{"formula": "the reaction AlH3Cl* → AlH3* + Cl* on Al/Cu-terminated θ-CuAl2(101)", "xc": "r2SCAN+rVV10//rev-vdW-DF2", "remark": "this method puts whole depositions too far uphill", "reaction energy relative to isolated adsorbed species, without coadsorbate interactions [eV]": -0.21}